DFT results

The etch step (*O)3Si(OCH3) + HCl(g) → (*O)3SiCl + CH3OH(g) (HCl replacing OCH3) on α-cristobalite SiO₂(101) with 4.9 OCH₃ per 100 Å² (1.63 nm² supercell) was studied in r2SCAN+rVV10 (remark: charges from the smooth valence density), where its Bader charge on the reacting Si in the TS equals 3.19 e, its Bader charge on the reacting O in the TS equals -1.28 e, its Bader charge on the reacting Cl in the TS equals -0.76 e and its Bader charge on the reacting H in the TS equals 0.67 e.